Relaxed structures from a DFT study of these cases:
- a Si dangling bond (backed by two Si and one O) with As in place of the Si near the interface of Al2O3 on Si(001)
- a Si dangling bond (backed by two Si and one O) near the interface of Al2O3 on Si(001)

They can include metastable forms and reference structures, such as a clean host or a free molecule. Learned potentials proposed many of the starting structures, and made any amorphous part.

A periodic cell (Al54AsH3O93Si103), relaxed in HSE06:
254
Lattice="10.8885 0 0 0 10.8885 0 0.0498 0.3116 31.9149" pbc="T T T"
O 4.068 7.117 0.109
Si 8.4 2.583 0.52
As 2.798 3.041 0.483
Si 0.285 5.338 0.458
Si 5.13 5.942 0.532
Si 6.041 10.432 0.487
Si 7.775 8.784 0.642
Si 10.729 0.466 0.655
Si 3.073 8.284 0.69
Si 6.893 1.354 1.822
Si 9.637 4.161 1.826
Si 1.422 6.98 1.782
Si 6.836 6.995 1.836
Si 1.442 1.64 1.943
Si 9.528 9.726 1.884
Si 4.085 4.374 1.975
Si 4.341 9.701 1.983
Si 5.526 2.849 3.121
Si 8.264 5.606 3.117
Si 2.879 0.207 3.193
Si 0.06 8.328 3.152
Si 8.228 0.159 3.337
Si 0.029 2.895 3.333
Si 2.704 5.679 3.312
Si 5.566 8.289 3.361
Si 6.887 4.243 4.498
Si 9.586 6.975 4.545
Si 1.443 9.71 4.511
Si 4.18 1.565 4.589
Si 9.586 1.518 4.672
Si 1.4 4.273 4.656
Si 4.131 6.978 4.656
Si 6.904 9.664 4.694
Si 0.099 0.144 5.944
Si 5.526 5.58 5.922
Si 5.514 0.18 5.976
Si 2.797 2.898 5.961
Si 8.209 2.914 5.955
Si 0.038 5.643 5.972
Si 8.271 8.302 5.994
Si 2.774 8.37 5.952
Si 1.437 1.517 7.318
Si 6.874 1.543 7.338
Si 4.168 4.25 7.308
Si 9.575 4.266 7.326
Si 6.873 6.941 7.317
Si 1.425 6.999 7.322
Si 4.136 9.706 7.328
Si 9.635 9.686 7.322
Si 2.779 0.159 8.696
Si 8.263 0.166 8.669
Si 0.054 2.88 8.667
Si 5.504 2.903 8.686
Si 2.808 5.619 8.657
Si 8.229 5.609 8.701
Si 0.082 8.348 8.699
Si 5.509 8.325 8.667
Si 4.146 1.529 10.023
Si 1.432 4.251 10.005
Si 9.593 6.999 10.036
Si 6.895 9.685 10.018
Si 9.596 1.524 10.072
Si 6.871 4.247 10.057
Si 4.162 6.961 10.052
Si 1.421 9.695 10.083
Si 5.548 0.192 11.347
Si 0.072 5.628 11.349
Si 2.768 2.868 11.37
Si 8.2 2.872 11.425
Si 5.558 5.629 11.429
Si 2.787 8.311 11.408
Si 8.236 8.337 11.422
Si 0.053 0.158 11.461
Si 4.186 4.192 12.682
Si 9.566 4.306 12.689
Si 4.211 9.703 12.661
Si 1.427 1.537 12.797
Si 6.851 1.499 12.824
Si 1.407 6.946 12.766
Si 6.928 6.981 12.841
Si 9.544 9.698 12.837
Si 10.859 2.952 14.043
Si 2.843 5.531 13.997
Si 2.885 11.014 14.047
Si 10.903 8.288 14.147
Si 5.552 8.434 14.092
Si 5.472 2.877 14.16
Si 8.299 5.583 14.21
Si 8.168 0.159 14.259
Si 1.456 4.201 15.347
Si 4.179 6.976 15.251
Si 1.471 9.683 15.342
Si 9.514 1.665 15.506
Si 6.864 4.203 15.528
Si 4.117 1.494 15.558
Si 9.619 6.958 15.664
Si 6.784 9.702 15.706
Si 0.483 0.61 16.381
Si 2.162 2.297 16.562
Si 5.722 5.91 16.638
Si 2.698 8.143 16.602
Si 0.535 5.817 16.742
Si 7.995 8.117 17.009
Si 5.611 0.451 17.096
Si 7.978 2.726 17.05
O 1.584 7.032 17.108
O 6.874 6.928 17.254
O 6.982 1.391 17.503
H 0.166 0.311 17.805
H 4.954 5.352 17.767
O 3.605 8.703 17.798
O 2.157 2.365 18.22
O 0.456 5.056 18.184
O 8.539 8.766 18.37
O 8.323 3.337 18.476
O 5.204 0.392 18.726
Al 1.603 0.855 19.285
Al 1.017 3.632 19.263
O 1.477 10.036 19.282
Al 7.027 0.878 19.425
Al 3.734 8.248 19.458
O 8.781 0.591 19.606
O 5.428 7.583 19.639
O 0.332 2.041 19.693
O 2.449 4.653 19.661
O 5.349 4.708 19.84
Al 1.14 6.045 19.77
O 7.91 5.576 19.885
Al 8.646 9.604 19.932
O 2.238 7.47 19.988
Al 6.247 6.117 20.095
O 10.683 7.209 20.101
Al 7.684 3.746 20.17
O 6.593 2.3 20.315
O 6.914 10.138 20.296
Al 4.431 0.223 20.42
Al 0.85 8.78 20.359
O 2.884 1.063 20.504
O 0.173 4.698 20.535
Al 9.83 1.562 20.646
Al 3.869 4.415 20.624
Al 9.139 6.573 20.732
O 4.284 9.411 20.671
O 10.162 9.614 20.81
Al 6.016 8.715 20.964
O 8.086 8.07 21.084
O 9.086 3.092 21.188
O 4.119 3.011 21.663
O 6.128 6.576 21.829
O 5.26 0.72 21.907
Al 2.733 1.941 22.046
O 3.414 5.488 22.048
O 10.596 0.894 22.058
Al 5.855 2.495 22.089
O 6.947 4.035 22.071
O 1.363 9.183 22.122
Al 10.495 4.375 22.167
O 1.486 3.192 22.307
O 9.103 5.645 22.266
Al 10.617 9.998 22.528
O 6.206 9.122 22.725
Al 4.674 6.44 22.79
O 7.381 1.65 22.916
Al 8.2 8.405 22.888
Al 6.677 10.915 22.899
Al 8.336 3.107 22.994
Al 2.189 4.641 23.025
Al 7.229 5.548 23.13
O 0.733 5.597 23.065
O 9.99 8.276 23.191
O 8.347 10.181 23.231
O 2.092 0.926 23.313
O 3.984 7.937 23.256
Al 2.426 8.729 23.407
O 10.077 3.12 23.48
Al 0.36 1.71 23.583
O 5.344 2.747 23.992
O 5.496 5.542 24.022
Al 10.899 6.965 23.963
O 7.643 7.135 23.983
O 7.973 4.334 24.342
Al 4.972 9.176 24.259
O 10.697 10.806 24.258
O 2.998 4.056 24.448
O 5.769 10.809 24.496
O 1.469 7.819 24.591
O 3.219 9.78 24.628
Al 4.749 4.193 24.764
Al 9.082 10.469 24.835
Al 2.186 0.41 25.061
Al 5.113 1.412 25.077
O 1.027 1.98 25.353
O 10.254 6.141 25.374
O 3.473 1.518 25.592
Al 8.861 5.088 25.623
Al 7.35 7.682 25.668
O 5.647 8.268 25.651
O 8.514 9.042 25.698
Al 2.303 3.106 25.891
O 8.519 0.596 26.188
Al 1.955 8.367 26.24
O 1.465 10.165 26.422
O 4.504 4.395 26.538
O 1.801 4.888 26.503
O 7.707 6.11 26.476
O 5.864 2.014 26.583
O 3.409 7.37 26.846
O 9.863 4.282 26.888
Al 0.295 5.698 26.943
Al 7.345 1.374 27.199
Al 3.277 5.609 27.163
O 0.731 7.493 27.198
Al 5.124 8.088 27.43
Al 8.207 9.761 27.354
O 2.854 2.797 27.616
Al 4.705 2.864 27.688
O 7.207 8.303 27.654
Al 0.426 10.872 27.694
O 9.935 9.745 27.932
Al 9.689 3 28.023
O 7.981 2.648 28.193
Al 7.57 6.619 28.194
O 7.046 10.89 28.234
O 10.605 1.519 28.333
O 5.646 6.564 28.337
O 4.664 9.419 28.395
Al 10.608 8.155 28.491
O 9.344 6.983 28.64
O 0.51 5.365 28.797
O 4.451 1.358 28.852
Al 2.715 1.618 28.892
O 1.799 11.004 28.903
O 5.595 3.778 28.972
O 3.262 5.255 28.999
Al 5.44 10.75 29.123
O 7.946 5.218 29.289
Al 4.993 5.387 29.444
Al 7.27 3.634 29.521
Al 9.748 5.473 29.624
O 9.96 3.539 29.702
Al 1.764 4.538 29.694
O 1.663 2.722 29.893
O 0.598 8.62 29.853
Al 10.882 2.05 30.122
Al 1.452 9.974 30.322
O 5.743 10.879 30.845
O 0.438 0.443 31.027
O 7.557 3.173 31.147
O 5.533 5.535 31.063
O 10.234 6.062 31.195
H 8.252 8.715 31.18
O 2.64 9.63 31.481
O 1.597 4.722 31.584
O 9.796 1.974 31.865
